Computed values

Compound	Symmetry	Theory	Remark	Result
Sr3Ca3SiS8	R-3m	rev-vdW-DF2	-	hole mass (harmonic mean over directions) 0.570 m_e
CdAc₂O₄	I4/mmm, no. 139	r2SCAN	doubtful	density 8.911 g/cm³